Simulation summary

1. CH3CCH(ads) on Ir(100): detailed balance with unit sticking on r2SCAN+rVV10//rev-vdW-DF2 (remark: the same calculation in rev-vdW-DF2 missed its lab check on binding energies) log10(k_d/s⁻¹) for desorption at 200 °C -24.6, log10(k_d/s⁻¹) for desorption at 300 °C -17.2, log10(k_d/s⁻¹) for desorption at 400 °C -12.1
2. HBr on the Sc/Si-terminated ScSi(010) surface (c < a < b setting): detailed balance with unit sticking on r2SCAN+rVV10//rev-vdW-DF2 (remark: the same calculation in rev-vdW-DF2 missed its lab check on binding energies; some starts fell apart, so it may be short-lived) log10(k_d/s⁻¹) for desorption at 200 °C 10.0, log10(k_d/s⁻¹) for desorption at 300 °C 10.7, log10(k_d/s⁻¹) for desorption at 400 °C 11.2
3. adsorbed SiH2F2 on the silicon-terminated (210) surface of HfSi (indexed with b < c < a): detailed balance with unit sticking on RPBE//rev-vdW-DF2 (remark: the same calculation in rev-vdW-DF2 missed its lab check on binding energies; some starts fell apart, so it may be short-lived) log10(k_d/s⁻¹) for desorption at 200 °C 10.2, log10(k_d/s⁻¹) for desorption at 300 °C 11.3, log10(k_d/s⁻¹) for desorption at 400 °C 12.1
4. chd adsorbed on Al/Ru-terminated RuAl(110), chd: 1,3-cyclohexadiene: detailed balance with unit sticking on rev-vdW-DF2 (remark: this method missed its lab check on binding energies) log10(k_d/s⁻¹) for desorption at 200 °C -4.4, log10(k_d/s⁻¹) for desorption at 300 °C -0.5, log10(k_d/s⁻¹) for desorption at 400 °C 2.1
5. SiH3CH3 on (131)-oriented C54 TiSi2 with a mixed Si/Ti terminating layer (crystal axes chosen so that a < b < c): detailed balance with unit sticking on optB88-vdW//rev-vdW-DF2 (remark: the same calculation in rev-vdW-DF2 missed its lab check on binding energies) log10(k_d/s⁻¹) for desorption at 200 °C 5.1, log10(k_d/s⁻¹) for desorption at 300 °C 7.0, log10(k_d/s⁻¹) for desorption at 400 °C 8.4
6. CH2CNH(ads) on Pt(111): detailed balance with unit sticking on RPBE//rev-vdW-DF2 (remark: the same calculation in rev-vdW-DF2 missed its lab check on binding energies) log10(k_d/s⁻¹) for desorption at 200 °C 9.9, log10(k_d/s⁻¹) for desorption at 300 °C 11.4, log10(k_d/s⁻¹) for desorption at 400 °C 12.4
7. cyclo[CH2CH2CH2CH2CH2] adsorbate on the Al-terminated (100) surface of NiAl: detailed balance with unit sticking on r2SCAN+rVV10//rev-vdW-DF2 (remark: the same calculation in rev-vdW-DF2 missed its lab check on binding energies) log10(k_d/s⁻¹) for desorption at 200 °C 11.7, log10(k_d/s⁻¹) for desorption at 300 °C 12.3, log10(k_d/s⁻¹) for desorption at 400 °C 12.7
8. AlF on Al-terminated Ni2Al3(10-11): detailed balance with unit sticking on r2SCAN+rVV10//rev-vdW-DF2 (remark: the same calculation in rev-vdW-DF2 missed its lab check on binding energies) log10(k_d/s⁻¹) for desorption at 200 °C -9.3, log10(k_d/s⁻¹) for desorption at 300 °C -4.9, log10(k_d/s⁻¹) for desorption at 400 °C -1.9
9. CH3NH2 adsorbate on the Si/Ti-terminated Ti5Si3(0001) facet: detailed balance with unit sticking on optB88-vdW//rev-vdW-DF2 (remark: the same calculation in rev-vdW-DF2 missed its lab check on binding energies; the program warned about an electronic state) log10(k_d/s⁻¹) for desorption at 200 °C 2.1, log10(k_d/s⁻¹) for desorption at 300 °C 4.5, log10(k_d/s⁻¹) for desorption at 400 °C 6.2
10. HiPr-amd adsorbed on Ni/Si-terminated NiSi(010) (axes b < a < c), HiPr-amd: N,N'-diisopropylacetamidine: detailed balance with unit sticking on r2SCAN+rVV10//rev-vdW-DF2 (remark: the same calculation in rev-vdW-DF2 missed its lab check on binding energies) log10(k_d/s⁻¹) for desorption at 200 °C -7.6, log10(k_d/s⁻¹) for desorption at 300 °C -2.7, log10(k_d/s⁻¹) for desorption at 400 °C 0.8
11. Al(C2H5)I2 adsorbed on Al/Cu-terminated θ-CuAl2(101): detailed balance with unit sticking on RPBE//rev-vdW-DF2 (remark: the same calculation in rev-vdW-DF2 missed its lab check on binding energies; some starts fell apart, so it may be short-lived) log10(k_d/s⁻¹) for desorption at 200 °C 10.0, log10(k_d/s⁻¹) for desorption at 300 °C 11.2, log10(k_d/s⁻¹) for desorption at 400 °C 12.1
12. MoOBr4 adsorbed on Si-terminated Mo5Si3(110): detailed balance with unit sticking on r2SCAN+rVV10//rev-vdW-DF2 (remark: the same calculation in rev-vdW-DF2 missed its lab check on binding energies) log10(k_d/s⁻¹) for desorption at 200 °C -25.7, log10(k_d/s⁻¹) for desorption at 300 °C -18.0, log10(k_d/s⁻¹) for desorption at 400 °C -12.7
13. BHF2(ads) on Rh(100): detailed balance with unit sticking on r2SCAN+rVV10//rev-vdW-DF2 (remark: the same calculation in rev-vdW-DF2 missed its lab check on binding energies; some starts fell apart, so it may be short-lived) log10(k_d/s⁻¹) for desorption at 200 °C 13.3, log10(k_d/s⁻¹) for desorption at 300 °C 13.3, log10(k_d/s⁻¹) for desorption at 400 °C 13.3